Calculated properties

Calculations on ScIn₂N₃ in P3̄m1 with DFT-PBEsol (remark: without LO-TO splitting) yield a top optical phonon of 585 cm-1.
Calculations on S-site I (IS) in HfTaSSe₃ in P3m1 (1 in 4) with vdW-DF2 (remark: doubtful: the average over energy may be far from the value at the Fermi level itself, and can even change the other way) yield a density of states within about 0.4 eV of the Fermi level of 0.321 states/eV per atom.
With MACE-MPA-0 (machine-learned potential), we obtain for Zr4MnRh3 in P4/mmm a lowest optical phonon at the zone centre (negative if imaginary) of 50.11 cm⁻¹.
Calculations on a neutral Fe-on-Pt antisite (FePt) in Fe₃PtNi₄ in R3̄m (32-atom cell, from the pure elements) with DFT-r2SCAN yield a defect formation energy of 0.69 eV.
With SevenNet-0 (machine-learned potential), we obtain for Y₃IrCuNiAl₃ in P6̄ a volume of 19.1 Å³/atom.
With DFT-r2SCAN, we obtain for LaZn₂GeC in Cmcm a computed band gap of 0.00 eV.
Calculations on Sc-site Lu (LuSc) in ScCu₆Si₂ in P4/mmm (1 in 4) with SOGGA (remark: doubtful: it includes the strain energy of another functional's geometry) yield a substitution energy of -0.14 eV.
With SevenNet-0 (machine-learned potential), we obtain for Ir₂Co₃Ag in P3m1 a volume of 13.3 Å³/atom.
Calculations on a (112̄0)-oriented AgInSe₂ surface in R3̄m (5.9 Å film) with DFT-PBEsol yield a surface energy of 0.62 J/m2.
With DFT (LDA), we obtain for a (001)-oriented NaScGe₂O₆ surface in C2/c (5.3 Å film) an electron affinity of 3.90 eV.
With DFT-r2SCAN, we obtain for the (010) surface of Ag2In2GeO6 in C2/m (9.5 Å film) a surface energy of 1.15 J/m2.
Calculations on a (101̄0)-oriented CuAuO₂ surface in P6₃/mmc (12.9 Å film) with HISS yield a computed band gap of 0.00 eV.